Simulation summary

DFT (PBEsol) predicts that ZnBeSe2 in Pmn21 has a static dielectric constant ε0 of 9.1. r2SCAN meta-GGA predicts that Au5Cr in Cmmm has a longest Cr bond length in the first coordination shell of 2.896 Å. DFT (PBEsol) gives Ga2SrBa2O6 in C2/m a formation energy of -2.34 eV atom⁻¹. DFT-LDA gives Bi4Sb2Se3 in P-3m1 (remark: without LO-TO splitting) a highest-frequency Γ mode without LO–TO splitting of 156 cm^-1.